Calculated properties

At the SevenNet-0 (machine-learned potential) level, HgZn2O3 in R-3m, No. 166 shows a formation energy of -1.0 eV atom⁻¹.